Compound & Method & Work of separation [J/m²] & Shortest distance across [Å] & Contact potential [eV] \\
\hline
WC-type MoP(101̄1)/body-centered tetragonal In(101) interface & r²SCAN+rVV10 & 2.33 & 2.77 & 0.28 \\
hexagonal PtSb(101̄0)/FeB-type ZrGe(110) interface & r²SCAN+rVV10 & 1.70 & 2.54 & 0.59 \\